Calculated properties

LiCo<sub>2</sub>GaO<sub>4</sub> in I-42m, #121 by HISS (remark: not the ground state) -> electron band mass 0.38 m_e
Ag<sub>2</sub>LuGaSe<sub>2</sub>Te<sub>2</sub> in C2, #5 by r²SCAN -> electron band mass 0.22 m_e
MgBeZn4Se2Te4 in Cm by r²SCAN -> electron band mass 0.16 m_e
GaPOS<sub>3</sub> in P1, #1 by TASK -> electron band mass 0.86 m_e
Sn<sub>2</sub>HfSiO<sub>8</sub> in Cmmm, #65 by r²SCAN -> electron band mass 0.32 m_e
ScLiO<sub>2</sub> in P6<sub>3</sub>/mmc, #194 by r2SCAN+D3(BJ)-ATM -> electron band mass 0.60 m_e
chalcopyrite BeGeN<sub>2</sub> by PBEsol (remark: doubtful) -> electron band mass 0.37 m_e
Cu<sub>2</sub>SbNS<sub>8</sub> in C2, #5 by rVV10 (remark: doubtful) -> electron band mass 1.22 m_e
Fr₂KYBr₆ in Fm3̄m by HSE06 -> electron band mass 0.34 m_e
RbBrF2 in R-3m by r²SCAN -> electron band mass 1.16 m_e
K<sub>2</sub>AlInO<sub>4</sub> in P2/m, #10 by TASK -> electron band mass 0.44 m_e
Sc<sub>2</sub>Al<sub>3</sub>AgSe<sub>8</sub> in Imm2, #44 by SCAN+rVV10 -> electron band mass 0.18 m_e
ScCuTe<sub>2</sub> in P-42<sub>1</sub>m, #113 by r2SCAN+D3(BJ) -> electron band mass 0.43 m_e
Y<sub>4</sub>SeS<sub>5</sub> in Cm, #8 by r2SCAN+D3(BJ) -> electron band mass 0.45 m_e
Al<sub>2</sub>BNP<sub>2</sub> in Cm, #8 by r²SCAN (remark: doubtful) -> electron band mass 0.32 m_e
Rb4LiH5 in R-3m by HSE06 (remark: doubtful) -> electron band mass 0.55 m_e